DFT results

We ran GGA-PBEsol on a-Ru72Ta18N10 (liquid-quenched) (remark: a learned potential made the glass) and found that its N–N distance of closest approach is 2.64 Å, its minimum N–Ta interatomic distance is 1.95 Å, its minimum N–Ru interatomic distance is 1.91 Å, its Ta–Ta distance of closest approach is 2.83 Å, its minimum Ta–Ru interatomic distance is 2.40 Å and its Ru–Ru distance of closest approach is 2.36 Å.
When a-Ti45B30N25 (liquid-quenched) is calculated with GGA-PBEsol (remark: some light atoms bonded to each other; a learned potential made the glass), the N–N distance of closest approach is 2.46 Å, the minimum N–B interatomic distance is 1.42 Å, the minimum N–Ti interatomic distance is 1.87 Å, the B–B distance of closest approach is 1.60 Å, the minimum B–Ti interatomic distance is 2.12 Å and the Ti–Ti distance of closest approach is 2.56 Å.